DFT results

amorphous SiO2 bearing 4.1 OH groups per square nanometer, N atom (in C4H12N, which has no bond to the surface; bonded to 3 H and C; donating 2 H bonds to O) of reacted tBuNH2 (turned into C4H12N (with H from the slab, with no bond to the surface)), adsorbate coverage of 0.69 per nm²
functional: r2SCAN ΔSCF on r2SCAN+rVV10 geometries
remark: not checked against measurements; one small patch, and a learned potential made the glass; the surface is metastable, as it has a lower form; other products may be lower
core-level N 1s binding-energy shift (relative to N bonded to 2 H and C in gaseous tBuNH2): 2.73 eV
initial-state part of the N 1s shift (relative to N bonded to 2 H and C in gaseous tBuNH2): 3.56 eV
final-state (screening) part of the N 1s shift (relative to N bonded to 2 H and C in gaseous tBuNH2): -0.83 eV

a Si dangling bond (backed by two Ge and one O) near the interface of HfO2/SiO2 on Si0.75Ge0.25(001) strained to Si, 0.4 Å into the Si0.75Ge0.25 from interface 4, the lower (001) face of Si0.75Ge0.25 against SiO2, total charge 0, reaction: Si• + NH3 → Si-NH2 + H
functional: DFT-HSE06
remark: one path at one site in one model; the bonds that change differ from those named; the end was held apart, and is no minimum; the released atom ends up bonded, not free; not checked against measurements
final-state energy on the reaction path, measured from the unreacted neutral dangling bond and isolated NH3: 0.29 eV

fluorinated rutile GeO2(110), with 5.6 terminal F and 5.6 bridging F per nm², etch step *GeF2 + HCl(g) → *GeF2-Cl + H (on 1 O) (HCl splitting its H-Cl bond), at a site with one Ge that starts bonded to O at 1.84, O at 1.84, O at 1.86, O at 1.86, F at 1.92 and F at 1.92 Å, 1.07 nm² cell
functional: rev-vdW-DF2//r2SCAN+rVV10
remark: not checked against measurements; other bonds change too; sensitive to the slab's thickness; the product isn't quite the equation's
relative energy of the product (separated reactants = 0): 2.03 eV

diamond cubic Si in Fd-3m, interstitial Rh, net spin 2 μB at charge +1 and 1 μB at charge 0
functional: DD-r2SCAN
remark: such values missed their lab check
luminescence band width at 0 K for capture of an electron by the defect with charge +1: 0.03 eV
luminescence band width at 0 K for capture of a hole by the defect with charge 0: 0.08 eV

amorphous HfO2 bearing 6.7 OH groups per square nanometer, Cl atom (bonded to Mo; accepting an H bond from O) of intact adsorbed MoOCl4, adsorbate coverage of 0.84 per nm²
functional: HSE06 ΔSCF on r2SCAN+rVV10 geometries
remark: not checked against measurements; one small patch, and a learned potential made the glass; at best metastable, as a reacted form is lower; a bond of the surface opens
ΔBE(Cl 2p3/2) vs. Cl bonded to Mo in MoOCl4(g): -3.11 eV

cyclic adsorbate cyclo[C(CC)CCCHCHCH] on a Ru(10-15) slab
functional: rev-vdW-DF2
net Bader charge of the adsorbate: -1.49 e
adsorption-induced work function shift Δφ for a surface area of 1.35 nm² per adsorbate: -0.35 eV
harmonic ν_max of the adsorbate: 3083 cm-1

gas-phase ligand exchange SiH2Cl2 + SiH2Cl2 → SiHCl3 + SiH3Cl
functional: ωB97X-D3(BJ)
Si-H distance (reacting bond in the reactant): 1.47 Å
Si-H Mayer bond order (reacting bond in the reactant): 0.94
Si-Cl distance (reacting bond in the reactant): 2.04 Å
Si-Cl Mayer bond order (reacting bond in the reactant): 1.18
Hirshfeld charge on the Si in the reactant: 0.35 e

a-InZnO (In:Zn = 1:3), O atom (bonded to 2 In and 2 Zn; 2.79 Å from the defect) at an O vacancy holding two H (charge +2; as one H on metal and a hydroxyl; the missing O was bonded to 2 In and 2 Zn; nearest metals Zn at 1.8 Å, Zn at 2.3 Å, In at 2.5 Å, In at 2.6 Å and Zn at 2.8 Å)
functional: DFT-r2SCAN
remark: not checked against measurements; a learned potential made the glass; without the cell's charged background, about 0.2 eV higher per unit of positive charge; with the core hole its sign may differ
initial-state O 1s core-level shift (CLS) from the mean O binding energy in the defect-free film: 0.54 eV
initial-state ΔBE(O 1s) vs. the same atom without the defect: 0.27 eV

gaseous WO(OH), name: hydroxooxotungsten
functional: ωB97M-V without VV10//ωB97X-D3(BJ)
electric dipole moment: 3.08 D

gas-phase dissociative electron attachment e⁻ + GeF4(py) → GeF3(py)⁻ (as loosely held pieces) + F, py: pyridine
functional: PBE0-D3(BJ)//ωB97X-D3(BJ)
remark: not checked against measurements
Eth (thermochemical, 0 K): 1.76 eV

baddeleyite (ZrO2), Ru-on-Zr substitution (RuZr), minimum-energy configuration at every charge state
functional: DFT-r2SCAN
remark: the supercell may bias an open shell's anisotropy; not checked against measurements
rate of change of formation energy with (001) in-plane biaxial tensile strain at charge 0: 105 meV/%
dE_f/dε (uniaxial stress ∥ [100], tensile ε > 0, q = 0): 11 meV/%

conversion of adsorbed MoF6 and adsorbed boron into adsorbed MoF5 and adsorbed BF on Mo(110)
functional: harmonic transition-state theory on r2SCAN+rVV10//rev-vdW-DF2
remark: the same calculation in rev-vdW-DF2 missed its lab check on barriers; an adsorbed state has a lower form, perhaps behind a barrier; further bonds break past the saddle
log10 of the forward rate coefficient in s⁻¹ per surface site at 200 °C, for unit coverages of the reactants: 1.5
log10 of the forward rate coefficient in s⁻¹ per surface site at 300 °C, for unit coverages of the reactants: 3.6
log10 of the forward rate coefficient in s⁻¹ per surface site at 400 °C, for unit coverages of the reactants: 5.1

Pca2₁ ZrO2 with 3.12% Ba on cation sites, compensated by vacancies on 1.56% of O sites, (111) epitaxial film, biaxial strain of +1%, alloy modelled by one Zr31BaO63 SQS, spatially uniform switching where the spacer layers turn polar and the polar layers turn into spacers
functional: r2SCAN+rVV10
remark: this method missed its lab check; real films switch at far lower fields
intrinsic switching field from the maximum slope of the energy path, forward: 8.7 MV/cm
backward intrinsic coercive field (maximum-slope estimate from the switching path): 7.8 MV/cm

adsorbate-free CoSi2(111) cut to expose an intact Si-Co-Si sandwich layer, surface Co atom (bonded to 7 Si, and to C of the adsorbate; 0.7 Å below the adsorbate-free surface's top heavy atom) beside intact adsorbed CO2, adsorbate coverage of 0.91 per nm²
functional: PBEsol ΔSCF on r2SCAN+rVV10 geometries
remark: its lab check passed, but had no case like this; its calibration, in a metal, may not carry over
EB(Co 2p3/2) (EF = 0, calibrated to one experimental line): 778.91 eV

amorphous In-Ga-Zn oxide (In:Ga:Zn = 2:2:1), O atom (bonded to 1 In, 1 Ga and 1 Zn; 3.97 Å from the defect) at interstitial H (charge -1; as H on metal; nearest metals In at 2.0 Å, Ga at 2.1 Å, In at 2.2 Å, Ga at 2.6 Å and Ga at 3.0 Å)
functional: DFT-r2SCAN
remark: such values missed their lab check; a learned potential made the glass; usually not the lowest form at this charge
C_Q(¹⁷O): 4.72 MHz
EFG asymmetry parameter η: 0.29

Co(0001) with Zr in a quarter of its top layer
functional: r2SCAN+rVV10
remark: the added element's arrangement is assumed
work function φ: 3.14 eV

gaseous Mo(CO)4(SMe2), name: tetracarbonyl(dimethyl sulfide)molybdenum
functional: binary-encounter-Bethe (BEB) theory on Hartree-Fock orbitals with an ωB97M-V threshold
remark: not checked against measurements; Hartree-Fock's electronic state may differ from DFT's
total ionization cross section at an incident electron energy of 50 eV: 22.7 Å²
total ionization cross section at an incident electron energy of 70 eV: 24.6 Å²
total ionization cross section at an incident electron energy of 100 eV: 24.5 Å²
total ionization cross section at an incident electron energy of 200 eV: 20.1 Å²
total ionization cross section at an incident electron energy of 500 eV: 12.2 Å²
total ionization cross section at an incident electron energy of 1000 eV: 7.46 Å²

hydroxylated (001) surface of anatase TiO2, carrying 4.7 terminal OH per nm², with 1.6 HF per nm² adsorbed, reaction HF(g) → HF(surface, split or whole), 1.28 nm² surface cell
functional: r2SCAN+rVV10
remark: not checked against measurements; a rebuilt layer, which a real surface needn't reach
mean ΔE_rxn from zero up to this coverage: -1.30 eV
interval-averaged reaction energy (coverage from 0.8/nm² to the current coverage): -1.29 eV

non-crystalline In–Ga–Zn oxide with [In]:[Ga]:[Zn] = 1:1:2, O atom (bonded to 2 In and 2 Zn; 2.91 Å from the defect) at interstitial H (charge -1; as a hydroxyl; nearest metals Zn at 2.3 Å, Zn at 2.3 Å, Ga at 2.5 Å, Ga at 2.8 Å and In at 3.0 Å)
functional: HSE06 on r2SCAN geometries
remark: such values missed their lab check; a learned potential made the glass; metals trap two of the electrons, and in HSE06 such forms are almost never as stable as charge +1
C_Q(¹⁷O): -1.01 MHz

InGaZnO4 in the amorphous state, O atom (neighbours In at 2.10 Å (which has 5 O), In at 2.22 Å (6 O), In at 2.24 Å (5 O), In at 2.39 Å (6 O)), defect-free, melt-quenched sample 2, broadened by 1 eV, energy scale aligned to the experimental peak of ZnO
functional: LAK with a full core hole on r2SCAN geometries
remark: not checked against measurements; a learned potential made the glass
σ_peak (O K-edge absorption, 1st of 4 peaks): 1.33 Mb
O K-edge XANES peak height (absolute cross section, 2nd of 4 peaks): 0.63 Mb
O K-edge absorption cross section at the 3rd of 4 peaks: 0.69 Mb
peak absorption cross section σ_peak at the oxygen K edge (4th peak out of 4): 0.33 Mb

Ge(100)-2×1 with the dangling bond of every dimer atom saturated by one Cl, etch step (*Ge)2(*GeCl)GeCl + H2O(g) + H2O(g) → (*Ge)2(*GeCl)Ge(OH) + HCl(g) + H2O(g) (H2O replacing Cl, with a second H2O as the proton's relay), 1.28 nm² surface cell
functional: transition-state theory on r2SCAN+rVV10
remark: this method missed its lab check on barriers; a higher saddle may lie on the way; a lower path may exist; the products lie above the transition state; the saddle may be that of another motion
base-10 logarithm of the first-order rate constant in s⁻¹ for reaction of the adsorbed reactant at 25 °C: -2.9
base-10 logarithm of the first-order rate constant in s⁻¹ for reaction of the adsorbed reactant at 250 °C: 3.1
base-10 logarithm of the first-order rate constant in s⁻¹ for reaction of the adsorbed reactant at 600 °C: 6.2

4H-SiC(0001), with one H on each top Si atom, reaction Si-H* + SiMe3(NMe2) → Si-SiMe3* + HNMe2 (ligand exchange on a hydrogen-ended surface), 0.98 nm² surface cell
functional: r2SCAN+rVV10
remark: on the hexagonally stacked one of this polytype's two terraces
zero-point energy correction to the activation energy from the adsorbed state: 0.06 eV
zero-point correction to ETS, with the separated reactants as the zero of energy: 0.06 eV
zero-point correction to E_ads before reaction: 0.00 eV
ΔE_ZPE of the overall reaction, from separated reactants to separated products: 0.08 eV

interstitial H in amorphous In-Sn oxide (In:Sn = 9:1), 153-atom sample no. 5
functional: DFT-r2SCAN
remark: a learned potential made the glass; the activation energy is too high, to judge by measurements
macroscopic migration barrier, highest saddle on the easiest long-range path minus deepest-site energy, q = +1: 1.18 eV

zinc-blende SiC (3C, F-43m) with 3.7% Sb substitution on the C sublattice (1.8×10²¹ dopants/cm³), neutral dopants in a periodic supercell, undoped r2SCAN lattice parameters, without SOC
functional: HSE06 on r2SCAN geometries
remark: not checked against measurements
EF − E_CBM of the pure host at equal electron concentration with a homogeneous compensating background charge: 0.745 eV